DFT results

With HISS, we obtain for an N dangling bond (backed by two Si) near the interface of Si3N4 on GaN(1-100) (3.4 Å into the amorphous Si3N4 from interface 2, Fermi level at the VBM of GaN, against H2 molecules) (remark: one site in one model; not checked against measurements) a defect formation energy from the H-passivated site, charge state +1 of 0.05 eV, a defect formation energy from the H-passivated site, charge state 0 of 2.39 eV and a defect formation energy from the H-passivated site, charge state -1 of 5.08 eV.